| Crystal | Symmetry | System | Theory | Remark | Calculated bandgap energy [eV] | observed |
|---|---|---|---|---|---|---|
| C10H6In2F4N4 | C2/m | - | HISS | - | 4.96 | - |
| NiCoAl4 | P3m1, No. 156 | - | GGA-PBEsol | - | 0.00 | - |
| Li2YScTe4 | P-1 | - | HSE | - | 0.82 | - |
| TiPtO4 | P2/m, No. 10 | - | HSE | doubtful | 1.35 | - |
| CdSr2RhO5 | Immm, No. 71 | -2.25% biaxial strain in the (001) plane, other dimensions held | PBEsol+DMFT | - | 0.00 | - |
| Ba2Mg4Ni2ZnCd | P4mm | on the lattice of Ba2Mg4Au2ZnCd | HSEsol | - | 0.00 | - |
| ordered Mg0.8Zn0.2Se0.2Te0.8 | I-4m2, No. 119 | on the lattice of Cd4ZnSeTe4 | r2SCANh | - | 2.85 | - |
| ordered Zn3Ga0.5Al0.5 | Cmmm, No. 65 | P4/mmm order | GGA-PBEsol | - | 0.00 | - |
| TiSe5 | Cmcm, No. 63 | +1.2% biaxial strain in the (010) plane | HSE06+D3(BJ) | - | 0.00 | - |
| Sc2PdSb3 | P-4m2, No. 115 | +0.75% biaxial strain in the (001) plane | optB88-vdW | - | 0.00 | - |
| ordered HfBr2.5Cl0.5 | Amm2, No. 38 | - | HSE06+D3(BJ) | - | 0.68 | - |
| Ge3N | Cmmm, No. 65 | - | HSE12s | - | 0.00 | - |
| ordered PbZnSe0.5Te1.5 | P-4m2, No. 115 | on the lattice of Cd2Zn2SeTe3 | HSE | - | 0.38 | - |
| FeSbTe | P21/c | - | revPBE0 | - | 1.41 | - |
| LaNi4Ag | F-43m, No. 216 | - | PBEsol+DMFT | - | 0.00 | - |
| Mg2HgS2Te | Imm2, No. 44 | - | HSE | - | 1.79 | - |
| ordered Ni5Al0.5Ga0.5As | I4/mmm, No. 139 | - | HSE | - | 0.00 | - |
| Nb3WS6 | R3, No. 146 | - | HSE | - | 0.00 | - |
| MgZn6S6Se | R3m, No. 160 | +2% biaxial strain in the (0001) plane, other dimensions held | EV93 | - | 2.23 | - |
| ordered Ge1.5Si0.5C | Imm2, No. 44 | at 5 GPa | OFR2 | - | 0.00 | - |
| Ni6CuGe | P-6m2 | - | r²SCAN | - | 0.00 | - |
| In2S2Se | R-3m | - | HSE06+D3 | - | 1.19 | - |
| high-temperature V3O5 | C2/c, No. 15 | at 2.5 GPa | GAM | - | 0.00 | V3O5 (monoclinic, low-temperature, P2/c) at ambient pressure: optical gap 0.62 eV (below the 430 K transition, optical data) |
| cubic Mg2Si | - | - | HSE06@PBE | - | 0.60 | band gap 0.77 eV (cubic) |
| Fe2CoPd | I4/mmm, No. 139 | on the lattice of Fe2CoNi | vdW-DF2 | - | 0.00 | - |
| ZnHF | Pmn21, No. 31 | - | GW (G₀W₀@PBE) | - | 3.62 | - |
| TaPt6Sn | P4/mmm, No. 123 | -3% biaxial strain in the (001) plane | HSE | - | 0.00 | - |
| Cd3S2Se | R3m, No. 160 | - | rev-vdW-DF2 | - | 0.63 | - |
| IrNi3Ge2 | P3m1 | - | DFT-LDA | - | 0.00 | - |
| Li2BiSbS2Cl4 | Amm2, No. 38 | - | DD-r2SCANH | - | 3.24 | - |
| ordered Al0.625Ga0.375P0.5As0.5 | P1, No. 1 | -1.5% uniaxial strain along [100] | mBEEF | - | 0.00 | - |
| Se2S | C2, No. 5 | - | HSE06+D3 | doubtful: it relaxed to a cell whose proportions differ from the given one's by over 8% | 2.50 | - |